Formula & Space group & System & Theory & Computed band gap [eV] & measured \\
\hline
AlIn7As8 & Pmm2, orthorhombic & - & HSE & 0.67 & - \\
GeTaCSn & Pmm2, orthorhombic & - & r²SCAN & 0.00 & - \\
In2SeS & P-3m1, trigonal & - & PBE0@PBE & 1.91 & - \\
BP & P-6m2, hexagonal & (0001) biaxial strain, ε = +2% & GFN1-xTB (tight binding) & 0.69 & unstrained BP (F-43m): band gap = 2.0 eV (298 K) \\